DFT results

AuNiCa2N [P4/mmm, #123] by r2SCAN -> cell volume per atom 17.9 Å^3/atom